Q: What does r2SCAN give for Al_Ga-H complex near the a-SiO₂/a-InGaZnO₄ interface (6.4 Å into the amorphous InGaZnO4 from interface 1) (remark: one site in one model; shallow levels aren't counted)?
A: The stable charge state q for any E_F in the a-InGaZnO₄ gap is 1 e.

Q: What does r2SCAN give for Al_Ga-H complex near the a-Al₂O₃/a-InGaZnO₄ interface (0.4 Å into the amorphous InGaZnO4 from interface 1) (remark: one site in one model; shallow levels aren't counted)?
A: The stable charge state q for any E_F in the a-InGaZnO₄ gap is 1 e.

Task: estimate the HSE06 result for interstitial-type H defect near the boundary of non-crystalline HfO₂ on non-crystalline InGaZnO₄ (1.7 Å into the amorphous HfO2 from interface 1, bonded to 1 O at charge +1, bonded to 1 O at charge -1) (remark: one site in one model; shallow levels aren't counted).
Answer: stable charge state q for any E_F in the a-InGaZnO₄ gap 1 e